Computed values

Within BEEF-vdW on rescaled rev-vdW-DF2 geometries, a layer of atomic O on the (110) facet of W (θ_O = 10.5 atoms/nm²) (remark: the same calculation in rev-vdW-DF2 missed its lab check on pure metals) is found to have a per-O average adsorption energy relative to gaseous H2O minus gaseous H2, negative if exothermic of -1.60 eV.

a layer of atomic O on the (100) facet of Rh (θ_O = 5.2 atoms/nm²) was studied in RPBE on rescaled rev-vdW-DF2 geometries (remark: the same calculation in rev-vdW-DF2 missed its lab check on pure metals), where its per-O average adsorption energy relative to gaseous H2O minus gaseous H2, negative if exothermic equals 0.71 eV.